compound & symmetry & case & functional & remark & result & experimental value \\
\hline
MnFePd$_{3}$Ni$_{3}$ & P-4m2, no. 115 & +2% biaxial strain in the (001) plane & DFT (PBEsol) & - & V/N 13 Å3/atom & - \\
Sc$_{3}$TiN$_{4}$ & Pm-3m, no. 221 & +2% uniaxial strain along [111] & DFT (r2SCAN) & - & V/N 11 Å3/atom & - \\
cubic Na$_{3}$PS$_{4}$ & - & - & DFT (PBEsol) & - & bulk modulus B$_{0}$ 26 GPa & - \\
hcp Zn & - & - & DFT-LDA & - & average DOS within approximately ±0.2 eV of the Fermi level 0.180 states/eV per atom & - \\
Mg2CrO4 & I4/mmm & on the lattice of Cd2CrO4 & DFT (PBE) & - & avg. NN distance r$_{NN}$ 1.967 Å; average distance from the Mg site to its first coordination shell 2.064 Å & - \\
paraelectric LiTaO$_{3}$ & - & +1.5% biaxial strain in the (0001) plane & DFT (r2SCAN) & - & cell length a 5.265 Å; lattice parameter c 13.55 Å; ρ 7.223 g/cm^3; avg. NN distance r$_{NN}$ 1.996 Å; smallest first-neighbour distance of tantalum 1.991 Å; maximum distance from Ta to its first-shell neighbors 1.991 Å & unstrained LiTaO3 (3m, R3c): density = 7.45 g/cm³ (single crystal); unstrained LiTaO3 (trigonal, R-3c): a = 5.22, c = 13.763 Å \\
ordered Hf$_{0.75}$Ti$_{0.25}$O$_{2}$ & Amm2, no. 38 & - & DFT (PBEsol) & doubtful & direction-averaged hole mass m$_{h}$ (harmonic mean) 1.542 m_e & - \\
MoTi$_{3}$Ge$_{4}$ & R3, no. 146 & - & MACE-MPA-0 (machine-learned potential) & - & Voigt–Reuss–Hill shear modulus 48.45 GPa; Young's modulus (Voigt–Reuss–Hill average) 131.3 GPa; elastic modulus C$_{11}$ 208.9 GPa; elastic modulus C$_{12}$ 110.7 GPa; elastic modulus C$_{13}$ 119.7 GPa; elastic modulus C$_{33}$ 243.1 GPa & - \\